Computed values

orthorhombic Mg8Pt2Zn (space group Immm) by r2SCAN → bare plasma frequency ωpl 5.44 eV, root-mean-square Fermi velocity 7.87 ×10⁵ m/s, ρ0 × λ 14.0 ×10⁻¹⁶ Ω m², lowest free-carrier plasma energy 4.63 eV, ωp,max 6.32 eV, ρλ product along the best axis 11.0 ×10⁻¹⁶ Ω m²
hexagonal Ti2PdPtAl2 (space group P-6m2) by r2SCAN → bare plasma frequency ωpl 3.05 eV, root-mean-square Fermi velocity 3.53 ×10⁵ m/s, ρ0 × λ 19.9 ×10⁻¹⁶ Ω m², lowest free-carrier plasma energy 2.33 eV, ωp,max 3.35 eV, ρλ product along the best axis 17.0 ×10⁻¹⁶ Ω m²
monoclinic Pt6Bi2As (space group C2/m) by r2SCAN → bare plasma frequency ωpl 3.59 eV, root-mean-square Fermi velocity 3.72 ×10⁵ m/s, ρ0 × λ 15.6 ×10⁻¹⁶ Ω m², lowest free-carrier plasma energy 3.02 eV, ωp,max 4.05 eV, ρλ product along the best axis 12.2 ×10⁻¹⁶ Ω m²
monoclinic Ti3Ni5P4 (space group Pm) by r2SCAN → bare plasma frequency ωpl 1.55 eV, root-mean-square Fermi velocity 1.51 ×10⁵ m/s, ρ0 × λ 34.7 ×10⁻¹⁶ Ω m², lowest free-carrier plasma energy 1.43 eV, ωp,max 1.72 eV, ρλ product along the best axis 29.6 ×10⁻¹⁶ Ω m²
orthorhombic Sr2PdPt2 (space group Immm) by r2SCAN → bare plasma frequency ωpl 3.15 eV, root-mean-square Fermi velocity 4.64 ×10⁵ m/s, ρ0 × λ 25.8 ×10⁻¹⁶ Ω m², lowest free-carrier plasma energy 2.45 eV, ωp,max 3.59 eV, ρλ product along the best axis 17.9 ×10⁻¹⁶ Ω m²
CeCr4Al8 (space group I4/mmm) by r2SCAN → bare plasma frequency ωpl 1.79 eV, root-mean-square Fermi velocity 2.58 ×10⁵ m/s, ρ0 × λ 42.9 ×10⁻¹⁶ Ω m², lowest free-carrier plasma energy 1.49 eV, ωp,max 1.93 eV, ρλ product along the best axis 37.1 ×10⁻¹⁶ Ω m²
orthorhombic YZn2In (space group Pmma) by r2SCAN → bare plasma frequency ωpl 3.58 eV, root-mean-square Fermi velocity 5.33 ×10⁵ m/s, ρ0 × λ 22.4 ×10⁻¹⁶ Ω m², lowest free-carrier plasma energy 3.31 eV, ωp,max 3.78 eV, ρλ product along the best axis 20.0 ×10⁻¹⁶ Ω m²
Cs4Ag3SrF12 (space group Im-3m) by r2SCAN → bare plasma frequency ωpl 1.47 eV, root-mean-square Fermi velocity 3.52 ×10⁵ m/s, ρ0 × λ 88.8 ×10⁻¹⁶ Ω m², spin polarization P of the electric current -99 %
hexagonal YScGa6 (space group P-6m2) by r2SCAN → bare plasma frequency ωpl 4.60 eV, root-mean-square Fermi velocity 7.49 ×10⁵ m/s, ρ0 × λ 18.3 ×10⁻¹⁶ Ω m², lowest free-carrier plasma energy 3.70 eV, ωp,max 6.02 eV, ρλ product along the best axis 10.9 ×10⁻¹⁶ Ω m²
monoclinic Sr2Pd2As (space group C2/m) by r2SCAN+rVV10 → bare plasma frequency ωpl 2.26 eV, root-mean-square Fermi velocity 3.47 ×10⁵ m/s, ρ0 × λ 37.2 ×10⁻¹⁶ Ω m², lowest free-carrier plasma energy 0.97 eV, ωp,max 2.86 eV, ρλ product along the best axis 25.3 ×10⁻¹⁶ Ω m²
Ba2Zn3 (space group Cmcm) by r2SCAN → bare plasma frequency ωpl 3.09 eV, root-mean-square Fermi velocity 3.76 ×10⁵ m/s, ρ0 × λ 22.1 ×10⁻¹⁶ Ω m², lowest free-carrier plasma energy 2.36 eV, ωp,max 3.47 eV, ρλ product along the best axis 18.1 ×10⁻¹⁶ Ω m²
Mg3RhSn2 (space group Immm) by r2SCAN → bare plasma frequency ωpl 5.34 eV, root-mean-square Fermi velocity 7.75 ×10⁵ m/s, ρ0 × λ 14.3 ×10⁻¹⁶ Ω m², lowest free-carrier plasma energy 3.39 eV, ωp,max 6.51 eV, ρλ product along the best axis 10.2 ×10⁻¹⁶ Ω m²
TaMnB3 (space group Cmcm) by r2SCAN → bare plasma frequency ωpl 3.91 eV, root-mean-square Fermi velocity 4.42 ×10⁵ m/s, ρ0 × λ 15.4 ×10⁻¹⁶ Ω m², lowest free-carrier plasma energy 2.91 eV, ωp,max 4.81 eV, ρλ product along the best axis 10.1 ×10⁻¹⁶ Ω m²
orthorhombic Pd2PtAl2 (space group Cmc21) by r2SCAN → bare plasma frequency ωpl 4.66 eV, root-mean-square Fermi velocity 6.55 ×10⁵ m/s, ρ0 × λ 15.9 ×10⁻¹⁶ Ω m², lowest free-carrier plasma energy 4.26 eV, ωp,max 5.17 eV, ρλ product along the best axis 13.2 ×10⁻¹⁶ Ω m²
orthorhombic Y3Cu8Zn3 (space group Immm) by r2SCAN → bare plasma frequency ωpl 4.18 eV, root-mean-square Fermi velocity 4.68 ×10⁵ m/s, ρ0 × λ 14.4 ×10⁻¹⁶ Ω m², lowest free-carrier plasma energy 3.75 eV, ωp,max 4.79 eV, ρλ product along the best axis 11.4 ×10⁻¹⁶ Ω m²
tetragonal Y2MgNi4Sn3 (space group P-4m2) by r2SCAN → bare plasma frequency ωpl 3.95 eV, root-mean-square Fermi velocity 4.37 ×10⁵ m/s, ρ0 × λ 14.4 ×10⁻¹⁶ Ω m², lowest free-carrier plasma energy 3.30 eV, ωp,max 4.24 eV, ρλ product along the best axis 12.2 ×10⁻¹⁶ Ω m²
monoclinic Ca2Ni2Ge (space group C2/c) by r2SCAN → bare plasma frequency ωpl 3.11 eV, root-mean-square Fermi velocity 3.48 ×10⁵ m/s, ρ0 × λ 19.4 ×10⁻¹⁶ Ω m², lowest free-carrier plasma energy 1.88 eV, ωp,max 4.66 eV, ρλ product along the best axis 9.48 ×10⁻¹⁶ Ω m²
tetragonal Mg3CuAu4 (space group P4/mmm) by r2SCAN → bare plasma frequency ωpl 7.68 eV, root-mean-square Fermi velocity 12.0 ×10⁵ m/s, ρ0 × λ 10.4 ×10⁻¹⁶ Ω m², lowest free-carrier plasma energy 7.25 eV, ωp,max 7.88 eV, ρλ product along the best axis 9.86 ×10⁻¹⁶ Ω m²
Y4Rh3Ge (space group Pmm2) by r2SCAN → bare plasma frequency ωpl 2.23 eV, root-mean-square Fermi velocity 2.96 ×10⁵ m/s, ρ0 × λ 32.1 ×10⁻¹⁶ Ω m², lowest free-carrier plasma energy 1.43 eV, ωp,max 2.85 eV, ρλ product along the best axis 20.6 ×10⁻¹⁶ Ω m²
tetragonal BaCu2BiSb (space group P4/nmm) by r2SCAN+rVV10 → bare plasma frequency ωpl 4.49 eV, root-mean-square Fermi velocity 7.86 ×10⁵ m/s, ρ0 × λ 20.9 ×10⁻¹⁶ Ω m², lowest free-carrier plasma energy 2.23 eV, ωp,max 5.27 eV, ρλ product along the best axis 15.8 ×10⁻¹⁶ Ω m²
Cu2HgSnTe4 (space group I-42m) by r2SCAN+rVV10 → bare plasma frequency ωpl 0.44 eV, root-mean-square Fermi velocity 3.01 ×10⁵ m/s, ρ0 × λ 905 ×10⁻¹⁶ Ω m², lowest free-carrier plasma energy 0.41 eV, ωp,max 0.45 eV, ρλ product along the best axis 895 ×10⁻¹⁶ Ω m²
LaAg2Al4 (space group Cmmm) by r2SCAN → bare plasma frequency ωpl 5.40 eV, root-mean-square Fermi velocity 7.50 ×10⁵ m/s, ρ0 × λ 13.7 ×10⁻¹⁶ Ω m², lowest free-carrier plasma energy 3.31 eV, ωp,max 6.43 eV, ρλ product along the best axis 10.0 ×10⁻¹⁶ Ω m²
Heusler Pd2HfSn (space group Fm-3m) by r2SCAN → bare plasma frequency ωpl 4.36 eV, root-mean-square Fermi velocity 5.95 ×10⁵ m/s, ρ0 × λ 15.6 ×10⁻¹⁶ Ω m²
tetragonal Sc2HfSb3 (space group I4/mmm) by r2SCAN+rVV10 → bare plasma frequency ωpl 3.98 eV, root-mean-square Fermi velocity 6.83 ×10⁵ m/s, ρ0 × λ 21.8 ×10⁻¹⁶ Ω m², lowest free-carrier plasma energy 3.89 eV, ωp,max 4.15 eV, ρλ product along the best axis 21.8 ×10⁻¹⁶ Ω m²